Computed values

Within vdW-DF2, Ni_Pt in tetragonal Pt₂CuAl₃ (space group P-4m2, tetragonal) (substitution level 1/8) is found to have a density of states within about 0.4 eV of the Fermi energy of 0.425 states/eV per atom.
Bi substituting for Ta in Ba3Ta4O12 (space group Im-3m) (1 in 8) was studied in OFR2, where its density of states within about 0.4 eV of the Fermi energy equals 0.095 states/eV per atom.
Neutral Scᵢ in monoclinic MgSc₂Br₆ (space group C2/m, monoclinic) (calculated in a cell of 27 atoms) was studied in r2SCAN+rVV10, where its density of states within about 0.4 eV of the Fermi energy equals 0.440 states/eV per atom.
Neutral V_Cu in tetragonal Pd₆CuGa (space group P4/mmm, tetragonal) (calculated in a cell of 32 atoms) was studied in HISS, where its density of states within about 0.4 eV of the Fermi energy equals 0.632 states/eV per atom.
Within DFT (r2SCAN), monoclinic FePtCuNi₂ (space group Pm, monoclinic) is found to have a density of states within about 0.4 eV of the Fermi energy of 0.850 states/eV per atom, a degree of spin polarisation around E_F of -61.54 % and a largest single-site spin moment (m_max) of 3.010 Bohr magnetons.
Within DFT (PBEsol), neutral V_C in hexagonal Sc₃C₂Sb (space group P6₃/mmc, hexagonal) (calculated in a cell of 36 atoms) is found to have a density of states within about 0.4 eV of the Fermi energy of 0.406 states/eV per atom.
hexagonal Hf₄AuGeN₂ (space group P-6m2, hexagonal) was studied in TASK, where its density of states within about 0.4 eV of the Fermi energy equals 0.343 states/eV per atom.
Within hybrid DFT (HSE06), neutral V_O (next to 1 Ca and 1 Sn) in trigonal Ba₃CaSn₂O₉ (space group P-3m1, trigonal) (calculated in a cell of 30 atoms) is found to have a density of states within about 0.4 eV of the Fermi energy of 0.524 states/eV per atom.
Within DFT (r2SCAN), vanadium at the Mn position (next to 4 Fe, 4 Mn and 4 Ni) in tetragonal Mn₃Fe₃PtNi (space group P4mm, tetragonal) (substitution level 1/12) (remark: doubtful) is found to have a density of states within about 0.4 eV of the Fermi energy of 0.599 states/eV per atom, a degree of spin polarisation around E_F of -59.96 %, a total magnetization of the cell of 51.74 Bohr magnetons and a largest single-site spin moment (m_max) of 3.807 Bohr magnetons.
Sb_Te in trigonal Ti₃S₅Te (space group P3m1, trigonal) (substitution level 1/4) was studied in HISS, where its density of states within about 0.4 eV of the Fermi energy equals 0.218 states/eV per atom.
Within WC, neutral V_Sn in hexagonal BaCuSn (space group P6₃/mmc, hexagonal) (calculated in a cell of 24 atoms) is found to have a density of states within about 0.4 eV of the Fermi energy of 0.632 states/eV per atom.
Neutral Se_Pd in orthorhombic PdCu₂Se₄ (space group Imma, orthorhombic) (calculated in a cell of 28 atoms) was studied in hybrid DFT (HSE06), where its density of states within about 0.4 eV of the Fermi energy equals 0.470 states/eV per atom.
Within WC, cubic Ba₂MoWO₆ (space group Fm-3m, cubic) is found to have a density of states within about 0.4 eV of the Fermi energy of 0.319 states/eV per atom, a degree of spin polarisation around E_F of 5.67 % and a largest single-site spin moment (m_max) of 1.080 Bohr magnetons.
Within DFT-LDA, orthorhombic Cu₃NiO₄ (space group Fmmm, orthorhombic) is found to have a density of states within about 0.4 eV of the Fermi energy of 0.622 states/eV per atom and a largest single-site spin moment (m_max) of 0.000 Bohr magnetons.
tetragonal ZrS (zirconium monosulfide) (space group P4/nmm, tetragonal) was studied in GFN1-xTB (tight binding), where its density of states within about 0.4 eV of the Fermi energy equals 3.406 states/eV per atom.
Within DFT (PBEsol), rhombohedral Sc₄RhCo₂Zn (space group R-3m, rhombohedral) is found to have a density of states within about 0.4 eV of the Fermi energy of 0.584 states/eV per atom and a largest single-site spin moment (m_max) of 0.000 Bohr magnetons.
cubic CuS₂ (copper disulfide) (space group Pa-3, cubic) was studied in DFT (r2SCAN), where its density of states within about 0.4 eV of the Fermi energy equals 0.486 states/eV per atom.
Within DFT (PBEsol), tetragonal Ti₄P₅ (space group I4/m, tetragonal) is found to have a density of states within about 0.4 eV of the Fermi energy of 0.449 states/eV per atom.
Within rev-vdW-DF2, neutral Nb_Mo in cubic Nb₆MoSn (space group Pm-3, cubic) (calculated in a cell of 32 atoms) is found to have a density of states within about 0.4 eV of the Fermi energy of 0.769 states/eV per atom.
cubic Ti₄Fe₄Co₃IrIn₄ (space group P-43m, cubic) was studied in DFT (PBEsol), where its density of states within about 0.4 eV of the Fermi energy equals 0.530 states/eV per atom and its formation energy referenced to the F-43m phases of TiFeIrIn and TiFeCoIn equals 3.216 meV per atom.
P_N (next to 1 Ti and 5 Zr) in triclinic ordered Zr₀.₇₅Ti₀.₂₅N (space group P-1, triclinic) (substitution level 1/16) was studied in HISS, where its density of states within about 0.4 eV of the Fermi energy equals 0.314 states/eV per atom.
Within DFT (PBEsol), rhombohedral Nb₈Cu₃NiAl₁₂ (space group R-3m, rhombohedral) is found to have a density of states within about 0.4 eV of the Fermi energy of 0.455 states/eV per atom and a formation energy referenced to the R-3m phases of Nb₂CuAl₃ and Nb₂NiAl₃ of 0.358 meV per atom.
Within r2SCAN+SOC, Ga_B (site 1 of 3) in monoclinic Nb₂B₃ (space group C2/c, monoclinic) (substitution level 1/30) is found to have a density of states within about 0.4 eV of the Fermi energy of 0.280 states/eV per atom.
Within DFT (r2SCAN), Sc_Ti in tetragonal TiAu₂ (space group I4/mmm, tetragonal) (substitution level 1/9) is found to have a density of states within about 0.4 eV of the Fermi energy of 0.491 states/eV per atom, a degree of spin polarisation around E_F of 39.15 %, a total magnetization of the cell of 4.17 Bohr magnetons and a largest single-site spin moment (m_max) of 0.519 Bohr magnetons.